## Fe₂VO₄(AsO₄) in Amm2, #38
r2SCAN+U results
K_0: 96 GPa

## Se₂S₇ in C2, #5
r2SCAN+rVV10 results
volume: 30 Å³ per atom